{"formula": "CdVO3", "sg": "Cmcm", "xc": "SOGGA", "formation energy from the elements [eV/atom]": -1.83}
{"formula": "Hf3ZrTi2N6", "sg": "P-6m2", "xc": "rVV10", "N(E) within ~0.4 eV of E_F [states/eV per atom]": 0.312}